Task: estimate the PET-OMAD-S (machine-learned potential) result for Ag2Sn3 in P63/mmc.
Answer: elastic constant C44 15.06 GPa, Poisson's ratio (Hill average) 0.399, longitudinal speed of sound in a polycrystal 3.160 km/s, transverse speed of sound in a polycrystal 1.293 km/s and elastic Debye temperature 151.8 K

Task: estimate the PBEsol result for RbAuF6 in R-3m.
Answer: elastic constant C44 3.85 GPa, Poisson's ratio (Hill average) 0.318, longitudinal speed of sound in a polycrystal 2.226 km/s, transverse speed of sound in a polycrystal 1.151 km/s and elastic Debye temperature 150.3 K

Task: estimate the PET-MAD-S 1.6 (machine-learned potential) result for trigonal CaYCu2Sn2 intermetallic in No. 164.
Answer: elastic constant C44 36.47 GPa, Poisson's ratio (Hill average) 0.228, longitudinal speed of sound in a polycrystal 4.158 km/s, transverse speed of sound in a polycrystal 2.468 km/s and elastic Debye temperature 287.9 K

Q: What does PET-OMAD-S (machine-learned potential) give for tetragonal BrCl5Cs2Ge in No. 107?
A: The elastic constant C44 is 8.15 GPa, the Poisson's ratio (Hill average) is 0.256, the longitudinal speed of sound in a polycrystal is 2.375 km/s, the transverse speed of sound in a polycrystal is 1.360 km/s and the elastic Debye temperature is 144.4 K.